{"compound": "(101) face of alpha-cristobalite SiO2 carrying 4.9 hydroxyls per square nanometre as single silanols", "system": "C atom (in C4H10InO3; bonded to 2 H, C and In) of the adsorbed product of the step O-InEt2* + O3 → O-InEt(OOOEt)* (earlier: InEt3 binds at O-H and loses Et as C2H6), coverage 0.61 per nm²", "method": "HSE06 ΔSCF on r2SCAN+rVV10 geometries", "remark": "not checked against measurements; the product may have lower forms", "core-level C 1s binding-energy shift (relative to C bonded to 2 H, C and In in gaseous InEt3) [eV]": 0.72}